DFT results

At the r²SCAN level, NiC2N4H2 in Pnnm shows a single-crystal elastic constant C11 of 55.7 GPa, a single-crystal elastic constant C12 of 37.2 GPa, a single-crystal elastic constant C13 of 10.9 GPa, a single-crystal elastic constant C22 of 68.4 GPa, a single-crystal elastic constant C23 of 9.8 GPa and a single-crystal elastic constant C33 of 83.5 GPa.